DFT results

| Crystal | Symmetry | Method | Remark | Formation energy from the elements [eV/atom] | observed |
|---|---|---|---|---|---|
| LiBeN | P21/c, monoclinic | GGA-PBEsol | - | -0.95 | - |
| Ag3SbO4 | P-43n, cubic | GGA-PBE | doubtful | -0.49 | - |
| Zr4H5 | P-42m, tetragonal | PET-OMat-S (machine-learned potential) | - | -0.49 | - |
| beta′-ZnAg | - | PET-MAD-S 1.6 (machine-learned potential) | - | -0.04 | formation enthalpy = -6.27 kJ/mol (β-brass (B2), 298 K) |
| Al4C2Ge | R3m | r²SCAN | - | 0.10 | - |
| Hf2ZrCrN4 | Pmm2, orthorhombic | GGA-PBEsol | doubtful: it includes the strain energy of another functional's geometry | -1.56 | - |
| IrCuAl2 | P4/mmm, tetragonal | SevenNet-0 (machine-learned potential) | - | -0.64 | - |
| CuPt-ordered GaP0.5As0.5 | R3m, rhombohedral | PET-OMat-S (machine-learned potential) | - | -0.37 | - |